Q: What does DFT-r2SCAN give for an In atom (bonded to 4 O; 3.60 Å from the defect) at an O vacancy with one H 3.6 Å away (charge -1; as H on metal; the missing O was bonded to 4 Zn; the metals nearest to the vacant site are Zn at 1.6 Å, In at 1.6 Å, Zn at 1.9 Å, Zn at 3.3 Å and Zn at 3.5 Å) in amorphous InGaZnO_x (In/Ga/Zn molar ratio 1/3/6) (remark: such values missed their lab check, which had only other elements; a learned potential made the glass; metals trap two of the electrons, and in HSE06 such forms are almost never as stable as charge +1; the sign means little, as η is near 1)?
A: The quadrupole coupling constant C_Q of ¹¹⁵In is 254 MHz and the quadrupolar asymmetry parameter ηQ is 0.92.

Task: estimate the TASK on r2SCAN+rVV10 geometries result for a shorted capacitor of polar (Pca21) ZrO2 (111) between Ru(0001) electrodes (6 cation planes thick, hcp Ru strained to fit the film, abrupt single-domain model, polarization counted from cubic fluorite, with 1/2 O added and 1/2 H added for each outermost cation at its top interface, polarized toward the top interface) (remark: not checked against measurements).
Answer: out-of-plane internal field E_int in the film (positive if parallel to the polarization) 4.7 MV/cm

Task: estimate the DFT-HSE06 result for O on As's site next to Se on As's site in zinc-blende GaAs in F-43m (charge +1, spin 1/2, about Cs symmetry, nucleus: Se with 4 Ga at 2.54 to 2.58 Å, part of the defect, 2.58 Å from the atom with the most spin) (remark: this charge is never the stable one; the isotropic part lacks core polarization; in a test radical the isotropic part was over 25% off the all-electron value).
Answer: principal value of A(⁷⁷Se) with the smallest absolute value 84.3 MHz, principal ⁷⁷Se hyperfine coupling constant (second largest in magnitude) 88.2 MHz and ⁷⁷Se A-tensor principal component of greatest magnitude 152 MHz

Task: estimate the DFT-r2SCAN result for an O atom (neighbours Zn at 2.02 Å (which has 4 O), Ga at 2.07 Å (5 O), Zn at 2.10 Å (4 O), In at 2.21 Å (5 O); 3.83 Å from the defect) at an O vacancy (charge +2; the missing O was bonded to 4 Zn; nearest metals Zn at 2.0 Å, Zn at 2.1 Å, Zn at 2.1 Å, Zn at 2.3 Å and Ga at 3.3 Å) in amorphous InGaZnO_x (In/Ga/Zn molar ratio 5/1/6) (remark: not checked against measurements; a learned potential made the glass; without the cell's charged background, about 0.2 eV higher per unit of positive charge; with the core hole its sign may differ).
Answer: initial-state contribution to the O 1s binding energy shift from the average over O atoms in the defect-free film 0.32 eV and initial-state O 1s core-level binding energy shift relative to the same atom in the defect-free structure -0.57 eV

Q: What does DFT-PBEsol give for GaInTe3 monolayer, α-In2Se3 structure, tellurium-gallium-tellurium-indium-tellurium from the bottom (the polar form is the one with its fourfold metal below, in a form with the polarity reversed, on its own relaxed lattice) (remark: not checked against measurements; the gap closes away from the polar form, so it's sensitive to the k-mesh)?
A: The total energy referenced to the polar state is 282.07 meV per 5-atom cell.

Task: estimate the rev-vdW-DF2 on r2SCAN+rVV10 geometries result for the reaction S-S + H2O → S-OH + H-S of one molecule with one S-S bond in glassy GeS2 (at one 2.02 Å bond picked as typical, with the attacked S bonded to 1 S and 1 Ge, and the leaving S to 1 S and 1 Ge at an angle of 105° to the bond) (remark: the same calculation in r2SCAN+rVV10 missed its lab check on reaction energies; a learned potential made the glass).
Answer: energy of reaction from the separated gas molecule and glass, negative when energetically favored 0.64 eV

Q: What does DFT-r2SCAN give for Mo substituting for Zr in zircon-type ZrSiO4 (remark: the spin is unsure)?
A: The Mo local moment for q = -1 (PAW sphere) is 2.58 μB.

Q: What does ωB97M-V/SMD//B3LYP-D4 give for the first transition state in the aqueous cleavage of the Si-Si bond of SiH(SiH3)F-SiH3 (a cluster model of silicon) by water (helped by NH3) (3 further explicit waters, etchant at 1 mol/L, associative path; at this point: Si-O forms and H transfer)?
A: The Wiberg bond order between the central Si and the leaving Si is 0.96, the IAO partial charge of the central Si is 0.74 e, the IAO-derived partial atomic charge on the Si being displaced is 0.34 e and the Si-O Wiberg bond order (forming bond) is 0.38.

Q: What does ωB97X-D3(BJ) give for gaseous YCl2(OtBu) (name: (tert-butoxo)dichloroyttrium)?
A: The zero-point vibrational energy is 3.484 eV.

Q: What does DFT-HSE06 give for the Ge–Cu complex (Ge_Si–Cu_i) in diamond cubic silicon in Fd-3m (charge 0, spin 1/2, about C2v symmetry, nucleus: Si with 4 Si at 2.36 to 2.39 Å and 1 Cu at 2.71 Å, 2.71 Å from the atom with the most spin) (remark: probably depends on the cell's size; the isotropic part lacks core polarization)?
A: The smallest-magnitude principal value of the ²⁹Si hyperfine tensor is -24.9 MHz, the ²⁹Si hyperfine parameter A2 (principal values ordered by magnitude) is -25.4 MHz and the largest-magnitude principal component of A(²⁹Si) is -26.1 MHz.

Task: estimate the transition-state theory with Eckart tunneling on ωB97M-V//ωB97X-D3(BJ) result for the gas-phase protolysis Nb((CH3)3CN)(N(CH3)2)3 + H2O2 → Nb((CH3)3CN)(N(CH3)2)2(OOH) + HN(CH3)2 (remark: this method missed its lab check on rates; part of the path wasn't followed, so the barrier may be higher; overstated, as the saddle lies below the reactants).
Answer: log₁₀ of the rate coefficient in cm³ molecule⁻¹ s⁻¹ at 100 °C in the high-pressure limit -10.7, log₁₀ of the rate coefficient in cm³ molecule⁻¹ s⁻¹ at 200 °C in the high-pressure limit -11.6, log₁₀ of the rate coefficient in cm³ molecule⁻¹ s⁻¹ at 300 °C in the high-pressure limit -12.1 and log₁₀ of the rate coefficient in cm³ molecule⁻¹ s⁻¹ at 400 °C in the high-pressure limit -12.5

Q: What does PBEsol on HSE06 geometries give for a vacancy of Si in HfSiO4 in I41/amd (charge +2, spin 2, about Cs symmetry, nucleus: Si with 5 O at 1.65 to 1.86 Å, part of the defect, 3.28 Å from the atom with the most spin) (remark: a lower, rearranged state exists; the state is in doubt; the isotropic part lacks core polarization)?
A: The A_iso(²⁹Si) is 9.60 MHz and the ²⁹Si anisotropic hyperfine parameter b (with A∥ = a + 2b) is -0.09 MHz.

Q: What does r2SCAN molecular dynamics give for the recoil ejection of WO2 from the surface of initially bare W(110), then modified (added O: 4.7 per nm²) (kick along the outward normal to the group WO2 as a whole with ligands that it shared with its neighbours, which has 10 W-W and 4 O-W bonds to the surface and whose W lies 1.15 Å below the highest atom, 0.85 nm² cell at 0 K, one trajectory after a recoil of 14.04 eV, the departing fragment being the kicked atoms with any ligands that hung on them, less any that have broken away)?
A: The local magnetic moment of the ejected fragment (atomic spheres) at 197.74 fs is 4.43 μB, the local magnetic moment of the ejected fragment (atomic spheres) at 239.72 fs is 4.52 μB and the local magnetic moment of the ejected fragment (atomic spheres) at 308.58 fs is 4.54 μB.

Q: What does CCSD(T)//ωB97X-D3(BJ) give for gaseous Mg(OAc)2 (name: bis(acetato)magnesium) (remark: not checked against measurements; the ion is at best metastable)?
A: The adiabatic electron affinity is -0.11 eV and the vertical detachment energy of the anion is 0.79 eV.

Q: What does DFT-r2SCAN give for Janus monolayer Sn2SeTe of SnS type with Sn–Se in the top sublayer and Sn–Te in the bottom sublayer (in a form that is relaxed from a start with the two planes slid opposite ways, and the metals close together between the chalcogens, on the polar form's lattice) (remark: not checked against measurements)?
A: The energy referenced to the polar state is 78.72 meV per 4-atom cell.

Task: estimate the DFT-PBEsol result for Co (cobalt) in P63/mmc (in uniaxial strain normal to (10-10), lateral lattice held) (remark: past the first instability in PBEsol).
Answer: stored elastic energy at 33% elongation 645.6 meV/atom and stored elastic energy at 36% elongation 719.1 meV/atom

Task: estimate the DFT-HSE06 result for Pt substituting for Al in wurtzite aluminum nitride in P63mc (charge +1, spin 1, about C3v symmetry, nucleus: Al with 4 N at 1.87 to 1.91 Å, 2.99 Å from the atom with the most spin, mean of 3 alike) (remark: the sign means little, as η is near 1).
Answer: quadrupole coupling constant CQ(²⁷Al) -4.70 MHz and electric field gradient asymmetry parameter 0.99

Q: What does collision-limit rate theory on ωB97M-V//ωB97X-D3(BJ) give for the gas-phase protolysis Al(CH3O)2F + CH3OH → Al(CH3O)3 + HF (remark: this method missed its lab check on rates; no saddle was found, and the real rate may be far lower)?
A: The base-10 logarithm of an upper bound on the probability of reaction per collision (100 °C, high-pressure limit) is -8.0, the base-10 logarithm of an upper bound on the probability of reaction per collision (200 °C, high-pressure limit) is -6.7, the base-10 logarithm of an upper bound on the probability of reaction per collision (300 °C, high-pressure limit) is -5.8 and the base-10 logarithm of an upper bound on the probability of reaction per collision (400 °C, high-pressure limit) is -5.2.

Q: What does DFT-r2SCAN give for the Au interstitial in sinoite (disilicon dinitride oxide) (in the lowest form on its migration path) (remark: a rival form or path lies close; not checked against measurements)?
A: The relaxation volume (charge state -1, electron reservoir at the VBM) is 15.7 Å3 and the defect relaxation volume in charge state -1 at EF = E_CBM is 5.0 Å3.

Task: estimate the CCSD(T)//ωB97X-D3(BJ) result for the protonolysis reaction AlF2I(g) + HI(g) → AlFI2(g) + HF(g) (remark: the same calculation in ωB97M-V missed its lab check on activation energies; the saddle lies below the separated products; its basis overbinds saddles with such heavy atoms, so the barrier is probably too low).
Answer: enthalpy of the singlet transition state relative to the separated reactants at 298 K 4.6 kJ mol⁻¹

Task: estimate the rev-vdW-DF2 result for Al(CH3CH(CH2)CH3)2(Me-amd) adsorbed on Al-terminated Ni2Al3(10-11) (Me-amd: N,N'-dimethylacetamidinate) (remark: this method missed its lab check).
Answer: ΔE_ads (negative for stable adsorption) -2.36 eV and formation energy w.r.t. Al(s) + CH4(g) + NH3(g) + H2(g) 6.09 eV

Task: estimate the DFT-PBEsol result for wurtzite ZnO doped with 25% Cd on the cation sites ((0001) film at 0% biaxial strain, one quasi-random Zn36Cd12O48 cell, lowest unconstrained path found for polarization reversal in 48 formula units) (remark: not checked against measurements).
Answer: transition-state energy for polarization switching, relative to the initial polar state 52.2 meV per formula unit

Task: estimate the DFT-r2SCAN result for a Ga atom (bonded to 5 O at 1.87 to 2.04 Å) in amorphous InGaZnO_x (In/Ga/Zn molar ratio 1/4/1) (defect-free, quenched sample 5) (remark: such values missed their lab check; a learned potential made the glass).
Answer: ⁷¹Ga quadrupolar coupling constant C_Q 4.6 MHz and quadrupolar asymmetry parameter ηQ 0.29

Q: What does DD-PBE0 on HSE06 geometries give for Al on Hf's site next to W on Hf's site in HfZrO4 in Pc (polar orthorhombic phase, Hf and Zr in alternate (001) planes, charge -2, spin 3/2, about C1 symmetry, nucleus: Hf with 7 O at 2.03 to 2.27 Å, 3.41 Å from the atom with the most spin)?
A: The integrated spin magnetization in the atom's Voronoi volume is 0.007 electrons.